| Formula | Space group | System | Functional | Remark | Binding energy of interstitial He to the vacancy (positive if they attract, without zero-point energy) [eV] | Binding energy of interstitial He to the vacancy (positive if they attract, with zero-point energy from r2SCAN) [eV] |
|---|---|---|---|---|---|---|
| tantalum(III) nitride | P-6m2, #187 | helium trapped by the nitrogen vacancy, He coordination: 2 N + 4 Ta | r2SCAN+rVV10 on rescaled r2SCAN geometries | not checked against measurements | 1.54 | 1.62 |
| titanium disilicide | Fddd, #70 | helium trapped by the titanium vacancy, He coordination: 10 Si + 4 Ti | PBEsol on rescaled r2SCAN geometries | not checked against measurements | 2.73 | 2.74 |